1. Si(100)-(2×1):H with one H per dimer atom, etch step (*Si)2(*SiH)Si(OCH3) + H2O(g) → (*Si)2Si(OCH3)(OH) + *SiH2 (H2O breaking the Si-Si dimer bond), periodic slab with a lateral area of 1.18 nm²: HSE06-D3(BJ)//r2SCAN+rVV10 (remark: r2SCAN+rVV10 missed its lab check on barriers) activation barrier (from the adsorbed state) 1.38 eV, transition-state energy (relative to the separated reactants) 1.06 eV, reverse barrier 1.97 eV
2. α-cristobalite SiO$_2$(101) with a single-silanol density of 4.9 × 10^14 cm⁻², etch step (*O)3SiF + HF(g) → (*O)2SiF2 + *OH (HF breaking the Si-O back bond), lateral cell area of 1.63 nm²: RPBE//r2SCAN+rVV10 (remark: r2SCAN+rVV10 missed its lab check on barriers) activation barrier (from the adsorbed state) 1.59 eV, transition-state energy (relative to the separated reactants) 1.23 eV, reverse barrier 0.51 eV